Simulation summary

Crystal  Symmetry  Case  Theory  Remark  E_opt (vertical), hole photoionization to the valence band from charge -2 [eV]
monoclinic HfO2  P2_1/c  point defect Na_Hf, total spin moment of 1 μB in the -2 charge state and 0 μB in the -3 charge state  hybrid DFT (HSE06)  one charge is never the lowest (negative U); the host also self-traps holes; such energies were too low in their lab check  3.06